Calculated properties

| crystal | theory | remark | common logarithm of the doping limit per cubic centimetre |
|---|---|---|---|
| Ge with 50% Si, doped with 10^20.11 cm⁻³ Ga, grown at 720 °C | VASP (PBEsol with hybrid band edges) | in holes, at the solubility limit | 19.92 |
| GaSb–GaAs mixed crystal with 20% GaAs and Zn impurities at a density of 10^19.7 cm⁻³ (growth conditions: 550 °C, anion share 0.42) | VASP (PBEsol with hybrid band edges) | in holes, at the solubility limit | 19.99 |